DFT results

compound & case & functional & remark & electron potential energy in vacuum outside the positive polar surface minus that outside the negative one [eV] \\
\hline
a free-standing (001) film of 6 cation layers cut from polar orthorhombic (Pca21) Hf0.5Zr0.5O2 & polar axis c, Hf and Zr in alternate planes, with 4 H2O taken up on each face per 26 Å² cell, faces named by its polarization as cut & r2SCAN+rVV10 & not checked against measurements; the film left that phase as it relaxed, and what it became depends on the search; some molecules are loosely bound and turn easily; sensitive to the arrangement of H & -1.52 \\
polar o-phase (Pca21) HfO2 (101) film with 8 layers of metal ions and vacuum on both sides & polar axis ∥ c, 3 O_ads (peroxide)/36 Å² on each face & r2SCAN on r2SCAN+rVV10 geometries & not checked against measurements & -2.19 \\
polar o-phase (Pca21) ZrO2 (111) film with 5 layers of metal ions and vacuum on both sides & polarization along c, NH substituted for O on both surfaces, 2 per surface per 46 Å² cell & LDA on r2SCAN+rVV10 geometries & not checked against measurements; sensitive to the arrangement of H & -1.20 \\